Calculated properties

formula	case	method	remark	Arrhenius activation energy of the forward reaction (250 °C) [eV]	log10 of the rate constant of the forward reaction in s⁻¹ (250 °C)
clean (111) facet of Cu	reaction 2 C6H5S* → (C6H5S)2 at a full inhibitor layer of benzenethiol (bound by PhSH → C6H5S* + ½ H2; 5.4 per nm²), slab cell with a surface area of 1.48 nm²	transition-state theory on optB88-vdW//r2SCAN+rVV10	r2SCAN+rVV10 missed its lab check on layers' densities and losses; from a constrained structure, not a true saddle; with estimated vibrations	1.61	-2.0